Simulation summary

ordered WSi<sub>0.75</sub>Ge<sub>0.25</sub> (space group C2/m) / PET-MAD-S 1.6 (machine-learned potential) / ΔH<sub>f</sub>: 0.11 eV per atom
Mn<sub>3</sub>Si (space group Pm-3m) / LDA (remark: doubtful: it includes the strain energy of another functional's geometry) / ΔH<sub>f</sub>: -0.09 eV per atom [experimental value: Mn3Si (Fm-3m): formation enthalpy -137 kJ/mol (298 K)]
BaAgSn (space group Imm2) / PBEsol / ΔH<sub>f</sub>: -0.56 eV per atom
MgIn<sub>2</sub>Te<sub>4</sub> (space group I-42m) / r²SCAN+D3(BJ) (remark: doubtful: it includes the strain energy of another functional's geometry) / ΔH<sub>f</sub>: -0.61 eV per atom
SrYPt<sub>2</sub> (space group Amm2) / r2SCAN / ΔH<sub>f</sub>: -1.06 eV per atom
MgScZr (space group P3m1) / PBEsol / ΔH<sub>f</sub>: 0.01 eV per atom
B<sub>4</sub>Al<sub>3</sub>NP<sub>6</sub> (space group R3m) / HSE06 / ΔH<sub>f</sub>: -0.42 eV per atom
Mg4CdZnO6 (space group P-3m1) / HSE06 / ΔH<sub>f</sub>: -2.28 eV per atom
Ti<sub>5</sub>Ge (space group Cmmm) / r2SCAN / ΔH<sub>f</sub>: -0.28 eV per atom
MgZnIn (space group P-62m) / PET-OMAD-S (machine-learned potential) / ΔH<sub>f</sub>: -0.07 eV per atom
Zn2SnGeN4 (space group I-4) / PBEsol+D3(BJ) (remark: doubtful: it includes the strain energy of another functional's geometry) / ΔH<sub>f</sub>: -0.37 eV per atom
ordered TiSi<sub>0.5</sub>Ge<sub>1.5</sub> (space group Cm) / LDA (remark: doubtful: it includes the strain energy of another functional's geometry) / ΔH<sub>f</sub>: -0.37 eV per atom
Ti<sub>2</sub>Ru<sub>6</sub>B (space group Fm-3m) / SCAN+rVV10 / ΔH<sub>f</sub>: -0.36 eV per atom
Mg<sub>3</sub>Zn<sub>3</sub>S<sub>4</sub>Se<sub>2</sub> (space group P4mm) / r²SCAN+SOC (remark: doubtful: it includes the strain energy of another functional's geometry) / ΔH<sub>f</sub>: -1.09 eV per atom
Ti<sub>2</sub>As (space group P4/nmm) / MACE-MPA-0 (machine-learned potential) / ΔH<sub>f</sub>: -0.86 eV per atom
Hf<sub>3</sub>W<sub>2</sub> (space group R-3m) / PBEsol / ΔH<sub>f</sub>: 0.05 eV per atom
KBC (space group P6<sub>3</sub>/mmc) / r2SCAN / ΔH<sub>f</sub>: 0.12 eV per atom
K<sub>2</sub>Cd<sub>2</sub>F<sub>4</sub>BrCl (space group I4mm) / PBEsol+D3(BJ) (remark: doubtful: it includes the strain energy of another functional's geometry) / ΔH<sub>f</sub>: -2.11 eV per atom
AlAsO4 (space group Cmmm) / PBEsol / ΔH<sub>f</sub>: -2.10 eV per atom [experimental value: AlAsO4 (P3121): formation enthalpy -1431.1 kJ/mol, or -2.4721 eV/atom (298.15 K)]
CaZrTi2O7 (space group C2) / PBEsol / ΔH<sub>f</sub>: -3.25 eV per atom [experimental value: CaZrTi2O7 (zirconolite, C2/c): formation enthalpy -3713.8 kJ/mol, or -3.4992 eV/atom (298.15 K, oxide melt solution calorimetry)]
Ga<sub>2</sub>Al<sub>2</sub>P<sub>3</sub>Bi (space group P3m1) / SevenNet-0 (machine-learned potential) / ΔH<sub>f</sub>: -0.35 eV per atom
ZrIr (space group Cmcm) / r2SCAN / ΔH<sub>f</sub>: -0.88 eV per atom
Pt5Ge (space group C2/m) / vdW-DF3-opt1 (remark: doubtful: it includes the strain energy of another functional's geometry) / ΔH<sub>f</sub>: -0.13 eV per atom
InGa<sub>5</sub>As<sub>6</sub> (space group P3m1) / BLYP+D3 (remark: doubtful: it includes the strain energy of another functional's geometry) / ΔH<sub>f</sub>: -0.39 eV per atom
Ba<sub>2</sub>ZnO<sub>3</sub> (space group Pnma) / MACE-MPA-0+D3(BJ) (machine-learned potential) / ΔH<sub>f</sub>: -2.37 eV per atom
Zn3STeSe (space group Cc, no. 9) / PET-OMAD-S (machine-learned potential) / ΔH<sub>f</sub>: -0.61 eV per atom
Sr7CaAs4 (space group C2/m) / PBEsol / ΔH<sub>f</sub>: -0.90 eV per atom
Ba<sub>2</sub>Ag (space group Amm2) / LDA (remark: doubtful: it includes the strain energy of another functional's geometry) / ΔH<sub>f</sub>: -0.05 eV per atom
Y<sub>3</sub>Ga<sub>5</sub>O<sub>4</sub> (space group C2) / HSE06 / ΔH<sub>f</sub>: -1.61 eV per atom
PbSn<sub>3</sub>Se<sub>3</sub>S (space group Amm2) / PBEsol / ΔH<sub>f</sub>: -0.47 eV per atom
K<sub>2</sub>LuTlI<sub>6</sub> (space group R3) / PET-OMAD-S (machine-learned potential) / ΔH<sub>f</sub>: -1.30 eV per atom
Sr<sub>2</sub>CaPbS<sub>4</sub> (space group P2/m) / LDA / ΔH<sub>f</sub>: -2.02 eV per atom